DFT results

## GeSn₂Se₆ (#12)
r²SCAN+rVV10 results
calculated direct band gap: 0.568 eV

## Rb3LaCl6 (R-3)
GGA-PBEsol results
shear modulus (VRH average): 4.96 GPa
Young's modulus (Voigt–Reuss–Hill average): 13.28 GPa
elastic constant C11: 23.64 GPa
elastic constant C12: 13.63 GPa
elastic constant C13: 9.65 GPa

## VGaO₄ (#82), at 6 GPa
PET-MAD-S 1.6 (machine-learned potential) results
atomic volume: 12.8 Å³ per atom

## Ga₂Co₃MnW₂ (#107)
MACE-MPA-0 (machine-learned potential) results
shear modulus (VRH average): 85.70 GPa
Young's modulus (Voigt–Reuss–Hill average): 224.5 GPa
max. Γ phonon freq. (computed cell): 231.0 cm^-1
Poisson's ratio νH in the Hill approximation: 0.310
aggregate compressional wave velocity VP: 5.050 km/s
speed of sound (shear waves, polycrystal): 2.651 km/s

## KGeO2H (Cmcm)
GGA-PBEsol results
mean electronic dielectric constant ε∞: 2.286
n_avg (long-wavelength limit, mean over directions): 1.512

## Ga₂In₃Sc₃N₈ (#10), +2.4% biaxial strain in the (010) plane
r²SCAN results
atomic volume: 11.8 Å³ per atom

## Cs₂SiClBr₅ (#107)
HSE results
remark: without LO-TO splitting
highest phonon wavenumber at q = 0 (without LO–TO splitting): 398 cm^-1

## ordered MoS₁.₅Se₀.₅ (#6)
r²SCAN+rVV10 results
average Mo-site bond length (6 nearest neighbors): 2.469 Å